Calculated properties

We ran r2SCAN+rVV10 on one Ar atom on unsupported monolayer graphene containing a six-atom ring vacancy with substitutional N at its 6 edge sites (at the maximum of the minimum-energy path through the sheet) and found that its distance along the surface normal from the sheet mid-plane is 0.00 Å, its lateral separation from the defect centre is 0.00 Å, its AIM atomic charge q(Ar) is -0.03 e, its smallest separation between the guest argon and any nitrogen atom of the host sheet is 2.86 Å, its pore expansion ⟨Δr$_{∥}$⟩ (mean in-plane displacement of the nearest atoms, positive away from the guest) is 0.02 Å and its maximum displacement magnitude u$_{max}$ among sheet atoms is 0.02 Å. When the first intermediate in the aqueous cleavage of the Si-Ge bond of Si(GeH3)3-GeH3 (a cluster model of SiGe) by F⁻ (3 further explicit waters, etchant at 1 mol/L, associative path; at this point: adduct) is calculated with ωB97M-V/SMD//B3LYP-D4, the bond order (Wiberg) of the Si–Ge linkage to the departing fragment is 0.95, the intrinsic atomic orbital (IAO) charge on the Si center is 0.38 e, the IAO charge q(Ge) of the leaving atom is 0.21 e and the Si-F WBO (newly formed bond) is 0.29.